DFT results

compound  symmetry  method  energy of formation [eV per atom]
La3As2O  Pnma, #62  r²SCAN+rVV10  -2.23
Ca2PdCu3Ge4  P-4m2  r²SCAN  -0.44
Sc5MgAl6  Immm  r²SCAN  -0.40
Y2IrSi  P2_1/m, #11  r²SCAN  -0.92
C3H9N3O3  P-1, #2  r²SCAN+rVV10  -0.35
IrPt2Zn8  Immm, #71  r²SCAN  -0.39
Ba2CrTaS6  Fm-3m, #225  r²SCAN  -1.61
TiAg3Zn12  P4/mmm, #123  r²SCAN  -0.06
Y2NiGeO6  P21/c  r²SCAN+U  -2.86
PuBO3  P2_1/m, #11  r²SCAN  -3.11
Ni5Ge  C2/m, #12  r²SCAN  -0.12
Hf4ZrN4  I4/m  r²SCAN  -1.72
Ag4Au3In  C2/m  r²SCAN  -0.07
MgV4O8  Pm, #6  r²SCAN+U  -2.52
FrCu2F6  I4_1/amd, #141  r²SCAN  -2.12
SrAg2Sb2  P4/nmm  r²SCAN+rVV10  -0.49